Simulation summary

## amorphous In-Zn oxide (In:Zn = 2:1), O atom (bonded to 3 In and 1 Zn; 2.82 Å from the defect) at an O vacancy holding two H (charge 0; as two H on metals; the missing O was bonded to 4 In; nearest metals In at 1.7 Å, In at 2.4 Å, In at 2.4 Å, In at 2.8 Å and Zn at 3.7 Å)
LAK on r²SCAN geometries results
remark: such values missed their lab check; a learned potential made the glass; includes a lasting rearrangement of the glass; the sign means little, as η is near 1
C_Q(¹⁷O): 2.16 MHz

## shorted capacitor of polar (Pca21) Hf0.5Zr0.5O2 (001) on Ti-ended TiN(111) and under Ir(111), 8 cation planes thick, ordered alloy, rock-salt TiN and fcc Ir strained to fit the film, abrupt single-domain model, polarization counted from cubic fluorite, polarized away from the top interface
r²SCAN+rVV10 results
remark: not checked against measurements; the film became distorted at an interface
average out-of-plane polar cation–anion displacement in the bulk: 0.29 Å

## Si₃N₄ (amorphous, surface NH₂: 4.3 nm⁻², surface NH: 4.3 nm⁻²), band of the symmetric N-H stretch of NH2 bonded to Si (the lower in wavenumber of 2 such; one mode per cell) at the reacting site after the step N-H* + SiMe3(NMe2) → N-SiMe3* + HNMe2, computational cell 1.2 nm² in area
DFT (PBEsol) results
remark: not checked against measurements; one small patch, and a learned potential made the glass; the product may have lower forms
IR intensity per cell with the field normal to the surface: 1.4 km/mol

## niobium replacing one ruthenium atom in the topmost atomic plane of the aluminum/ruthenium-terminated (110) surface of RuAl
rev-vdW-DF2 results
remark: this method missed its lab check on pure metals
substitution energy of Nb for Ru relative to bulk Nb and bulk Ru: -0.04 eV
E_seg (vs. equivalent site 4.2 Å deep, negative when this site is preferred): -0.60 eV

## single Sb adatom on bare rutile TiO2(110), before reaction with the surface
r²SCAN+rVV10 results
remark: this method missed its lab check; depends on the slab's thickness
E_bind vs. free atom (> 0 if bound): 1.30 eV

## m-HfO₂(001) on a-SiO₂, O atom (bonded to 1 Si at 1.61 Å and 1 Hf at 2.00 Å with an angle of 130°; 4.9 Å from the defect's centre; 0.8 Å into the amorphous SiO2 from the interface) at an O vacancy with added 2 H (charge +2; 0.1 Å into the monoclinic HfO2 from the interface) in a stack
HSE06 ΔSCF results
remark: atoms' shifts narrowly missed their lab check; one small model of the interface
O 1s BE shift vs. the same atom without the defect: 0.49 eV

## HfO₂ in the antipolar Pbca structure with a cation-site Ce doping level of 12.5%, epitaxially strained to the (001) plane of the polar phase at 0% biaxial strain, in its own lowest-energy orientation, single Hf₂₈Ce₄O₆₄ SQS
r²SCAN+rVV10 results
average Bader charge of Ce: 2.41 e
average Bader charge of Hf: 2.73 e
average Bader charge of O: -1.35 e

## AlN(0001) with a 3:4 ratio of adsorbed F to top-layer Al, surface Al atom (bonded to 3 N, and to C of the adsorbate; 1.8 Å below the adsorbate-free surface's top heavy atom; one of 2 alike) beside intact adsorbed SiMe3Cl, adsorption density 1.00 nm⁻²
PBEsol ΔSCF on r²SCAN+rVV10 geometries results
remark: its lab check passed, but had no case like this; the slab has an unscreened polarization field; the slab's own field lowers the top's lines by roughly 0.55 eV against the substrate's; at best metastable, as a reacted form is lower; a bond of the surface opens
Al 2p3/2 CLS relative to the substrate component: 0.63 eV

## monoclinic HfO2 [P21/c], N on O's site next to Ta on Hf's site, on the O site with 4 Hf neighbours at a mean 2.20 Å, net spin 0 μB at charge 0 and 1 μB at charge -1
HISS results
remark: such values missed their lab check
vertical photoluminescence energy for electron capture at charge 0: 0.06 eV
vertical electron photoionization energy of the defect in charge state -1: 1.93 eV

## bare α-Al2O3(0001), N atom (bonded to 2 H and C, and to Al of the surface) of intact adsorbed MeNH2, coverage 0.73 per nm²
r²SCAN ΔSCF on r²SCAN+rVV10 geometries results
N 1s BE (vs. E_vac of the adsorbate-free surface, one-point calibration to experiment): 406.77 eV

## amorphous In-Ga-Zn oxide (In:Ga:Zn = 1:4:1), O atom (bonded to 1 Ga and 3 Zn; to 1 Ga and 2 Zn without the defect; 2.59 Å from the defect) at an O vacancy holding two H (charge 0; as two H on metals; the missing O was bonded to 1 In, 1 Ga and 1 Zn; nearest metals Zn at 2.1 Å, Ga at 2.2 Å, In at 2.6 Å, Ga at 2.8 Å and Zn at 3.1 Å)
r2SCAN meta-GGA results
remark: not checked against measurements; a learned potential made the glass; with the core hole its sign may differ
ΔE_B(O 1s, initial state) with respect to the pristine-film O average: 0.29 eV
defect-induced initial-state shift in the O 1s binding energy of the same atom: 0.36 eV

## O vacancy near the monoclinic-ZrO₂(001)/amorphous-SiO₂ interface, site in the amorphous SiO₂ film, 3.5 Å off interface 2, CN = 2 (Si)
HISS results
remark: one site in one model; a nearby site is lower; a lower state of another sort isn't counted; includes a wider rearrangement of the stack; the same calculation in HSE06 missed its lab check
trap energy above the monoclinic ZrO₂ valence band, +2/0 transition: 2.69 eV

## Au [Fm-3m], Mn on Au's site at the 1/2⟨110⟩ 60° dislocation, Burgers vector 1/2⟨110⟩, line along ⟨110⟩, glide plane (111), one defect per 8.7 Å of line
DFT (PBEsol) results
distance of the lowest-energy site from the dislocation core centre: 5.5 Å

## 4H-SiC [P63mc], As on Si's site next to Si on C's site, 4H polytype, charge 0, spin 1/2, on the hexagonal site of C and the quasi-cubic site of Si, about Cs symmetry, nucleus: Si with 3 Si at 2.16 to 2.18 Å and 1 As at 2.21 Å, part of the defect, 2.21 Å from the atom with the most spin
DD-PBE0 on HSE06 geometries results
remark: this charge is never the stable one; rough, as it's sensitive to the k-mesh; the isotropic part lacks core polarization
Si-29 contact hyperfine constant: -23.8 MHz
axial spin-dipolar term b of the ²⁹Si A-tensor (A∥ = a_iso + 2b): -1.23 MHz

## amorphous HfO₂ film with TiN(001) top and bottom electrodes, Hf atom (bonded to 1 H at 1.99 Å, 5 O at 2.07 to 2.31 Å and 1 N at 2.34 Å; bonded to the added H; 2.4 Å into the amorphous HfO2 from the electrode's outer plane) at interstitial H (1.6 Å into the amorphous HfO2 from the electrode's outer plane) in a stack
LAK ΔSCF on r²SCAN geometries results
remark: atoms' shifts narrowly missed their lab check; one small model of the interface; the stack has a lower, rebuilt form; includes a wider rearrangement of the stack; atoms move off their sites; without the defect, a final state screened by an electron from the metal, up to 1 eV under the poorly screened one; a final state screened by an electron from the metal, up to 1 eV under the poorly screened one; the frozen core made Hf's shifts 21% too large in test molecules
Hf 4f BE shift vs. the same atom without the defect: 0.44 eV

## C_3≡Si• defect near the interface of SiO₂ on the polar faces of 4H-SiC, 0.8 Å into the 4H-SiC from interface 1, the Si face, (0001), of 4H-SiC against SiO2, total charge 0, reaction: Si-F → bare Si + F in a nearby bond
RPBE results
remark: one path at one site in one model; the bonds that change differ from those named; not checked against measurements
forward reaction barrier: 1.57 eV
reverse barrier: 0.27 eV
energy difference between final and initial states, E_f − E_i: 1.29 eV

## free-standing (1̄11) slab of monoclinic (P21/c) ZrO₂ with 6 cation layers, with 2 H2O taken up on each face, doped with 1 La for Zr and 1 interstitial H per 44 Å² cell, dopants in the middle layers
r²SCAN+rVV10 results
remark: not checked against measurements; sensitive to the arrangement of H; the k-mesh can miss a band edge
higher of the two faces' vacuum levels minus the valence band edge energy: 6.66 eV
ionisation energy on the lower-vacuum-level side: 6.30 eV
higher-vacuum-level-side electron affinity: 2.72 eV
electron affinity (EA) on the lower-vacuum-level side: 2.36 eV
calculated energy gap (counting any surface states): 4.0 eV

## Al₈SbAs₇ [F4̄3m, #216], Ti interstitial, atomically ordered alloy, each species in equilibrium with its pure elemental phase
r²SCAN with HSE06 band edges results
remark: a lower state may be missing; not checked against measurements
defect formation energy with E_F halfway between the VBM and CBM: 1.01 eV
lowest-formation-energy charge state at midgap: 1 e

## the reaction Co(acac)2(g) + 5/3 (CH3)2NNH2(g) → Co(s) + 5/3 CH3NCH2(g) + 5/3 HCN(g) + 4 CO(g) + 13/3 CH4(g), acac: acetylacetonate
optB88-vdW//rev-vdW-DF2 results
remark: this method missed its lab check, putting depositions too far uphill
ΔE_rxn (electronic): 4.18 eV
reaction free energy at 200 °C with each gas at 1 bar: -3.34 eV
reaction free energy at 300 °C with each gas at 1 bar: -4.72 eV
reaction free energy at 400 °C with each gas at 1 bar: -6.10 eV

## platinum interstitial in amorphous Ta₃₉Al₁₄N₄₇, inserted into the largest voids, then relaxed, average over sites
RPBE on r²SCAN geometries results
remark: not checked against measurements; a learned potential made the glass; an estimate, as the glass settled further at some sites
incorporation energy with respect to bulk Pt: -0.16 eV

## hydroxylated (111) surface of bixbyite-type In₂O₃ with a bridging OH coverage of 3.4 nm⁻², C atom (in C9H17N2Zr; bonded to 3 H and N; 0.9 Å above the adsorbate-free surface's top heavy atom) of the adsorbed product of the step O-H* + ZrCp(NMe2)3 → O-Zr(C5H5)(NMe2)2* + HNMe2, adsorption density 0.56 nm⁻²
PBEsol ΔSCF on r²SCAN+rVV10 geometries results
remark: not checked against measurements; the product may have lower forms
C 1s CLS w.r.t. C coordinated to 3 H and 1 N in the free CpZr(NMe2)3 molecule: -0.57 eV

## Zr diffusion in bulk bcc Mo
DFT (PBEsol) results
remark: the same calculation in r2SCAN missed its lab check
Zr–V pair migration energy (Mo sites): 1.35 eV

## tungsten silicide [I4/mmm, #139], S interstitial, in equilibrium with H₂S and H₂ at 1 bar each, compound phases excluded
r²SCAN+rVV10 on rescaled r²SCAN geometries results
remark: not checked against measurements
log10 of the equilibrium concentration of dissolved S in atoms per host atom at 100 °C: -100.9
log10 of the equilibrium concentration of dissolved S in atoms per host atom at 400 °C: -57.3
log10 of the equilibrium concentration of dissolved S in atoms per host atom at 800 °C: -36.9

## ruthenium monosilicide [Pm3̄m, #221], substitutional Cu on the Si site
r2SCAN meta-GGA results
partial charge on copper from Bader analysis: 0.20 e
local magnetic moment on Cu: 0 μ_B
relaxation volume: -1.2 Å3
d_min(Cu-Ru): 2.59 Å
d_min(Cu-Si): 2.86 Å

## bare NiSi(010), in the setting Pnma, whose b is the shortest axis, C atom (bonded to H and 2 C) of intact adsorbed Ru(EtCp)2, coverage 0.44 per nm²
r²SCAN ΔSCF on r²SCAN+rVV10 geometries results
remark: not checked against measurements; the thin slab distorts; the surface is metastable, as it has a lower form; partly dissociated, with a bond stretched by over 18%
ΔE_B(C 1s) after adding the work function Φ of the adsorbate-free surface, relative to C bound to H, 2 C and Ru in gaseous (EtCp)2Ru (1.43, 1.43 and 2.18 Å from its non-H neighbors): -1.05 eV
initial-state part of the C 1s shift (relative to C bonded to H, 2 C and Ru in gaseous Ru(EtCp)2, 1.43, 1.43 and 2.18 Å from its heavy neighbours, after adding the adsorbate-free surface's work function): 0.77 eV
final-state (screening) part of the C 1s shift (relative to C bonded to H, 2 C and Ru in gaseous Ru(EtCp)2, 1.43, 1.43 and 2.18 Å from its heavy neighbours, after adding the adsorbate-free surface's work function): -1.82 eV

## amorphous In-Zn-O with In:Zn = 1:3, Zn atom (bonded to 4 O; to 5 O without the defect; 2.66 Å from the defect) at interstitial H (charge +1; as a hydroxyl; nearest metals Zn at 2.4 Å, Zn at 2.5 Å, Zn at 2.7 Å, In at 2.8 Å and Zn at 3.0 Å)
r2SCAN meta-GGA results
remark: such values missed their lab check; a learned potential made the glass
⁶⁷Zn quadrupolar coupling constant C_Q: 29.8 MHz
asymmetry η_Q of the quadrupole coupling tensor: 0.44

## interstitial O near the SiO₂/Si(111) interface, 2.5 Å into the Si from interface 2, bonded to 2 Si at charge 0, Fermi level at the VBM of Si, against O2 molecules
r2SCAN meta-GGA results
remark: one site in one model; not checked against measurements
E_f (q = 0): -3.00 eV

## aqueous oxidation of the Si-C bond of Si(OH)₂F-CH₃ (a cluster model of a low-k organosilicate) by HO₂⁻, 3 additional explicit water molecules, 1 M etchant, stepwise oxidation
DLPNO-CCSD(T)/CBS//B3LYP-D4 plus ωB97M-V/SMD solvation results
remark: this method missed its lab check; the change with temperature is unreliable
decadic logarithm of the Eyring–Polanyi rate per bond in s⁻¹ at 80 °C with etchant at 1 mol dm⁻³: -2.7

## reconstructed amorphous SiO₂ surface with free OH, with 5.5 HF/nm² added, recoil ejection of SiF2 from the surface, 19.89 eV recoil of SiF₂ as a whole along the outward surface normal, 2 Si-O bonds to the surface, Si 2.10 Å below the highest atom, 1.45 nm² cell, 0 K, single trajectory, departing fragment = kicked atoms plus any ligands still attached, minus any atoms that broke away
r²SCAN molecular dynamics results
remark: a learned potential made the glass
kinetic energy of the departing fragment along the surface normal at t = 72.84 fs: 2.52 eV
kinetic energy of the departing fragment along the surface normal at t = 95.34 fs: 1.40 eV
kinetic energy of the departing fragment along the surface normal at t = 119.34 fs: 1.10 eV
kinetic energy of the departing fragment along the surface normal at t = 152.34 fs: 0.87 eV

## substitutionally Ti-doped Σ5 (210)[001] symmetric tilt GB in fcc Cu, 0.14 nm² of GB area per Ti atom, stretched perpendicular to the GB plane at 0 K, in-plane lattice parameters fixed, bicrystal of 30 sites, 3.6 Å minimum width, GBs 12 Å apart, strain measured from the undoped bicrystal length, tension taken as positive
DFT (PBEsol) results
normal stress σ_n (ε = 18%): 18.8 GPa
normal stress σ_n (ε = 18.75%): 18.9 GPa
normal stress σ_n (ε = 19.5%): 18.7 GPa

## gas-phase ligand-exchange reaction Hf(N(CH₃)₂)4 + Al(CH₃)₃ → Hf(N(CH₃)₂)3(CH₃) + Al(N(CH₃)₂)(CH₃)₂
collision-limit rate theory on PW6B95-D3(BJ)//ωB97X-D3(BJ) results
remark: not checked against measurements; no saddle was found, and the real rate may be far lower; one step's saddle wasn't found in DFT; the pair may be trapped as a complex
upper bound on log10(k_∞/cm³ molecule⁻¹ s⁻¹) at 100 °C: -10.3
upper bound on log10(k_∞/cm³ molecule⁻¹ s⁻¹) at 200 °C: -10.1
upper bound on log10(k_∞/cm³ molecule⁻¹ s⁻¹) at 300 °C: -9.9
upper bound on log10(k_∞/cm³ molecule⁻¹ s⁻¹) at 400 °C: -9.8

## near-interface oxygen vacancy in a-HfO₂/a-Al₂O₃, site in the amorphous HfO₂ film, 1.9 Å off interface 1, CN = 3 (Hf)
TASK results
remark: one site in one model; a metastable level in HSE06; the glass itself may hold the carrier; the defect moves or rebonds away from this site; a lower structure may be missing; the same calculation in HSE06 missed its lab check
trap energy E_T − E_V for the +2/+1 transition, with respect to the a-HfO₂ valence band: 5.27 eV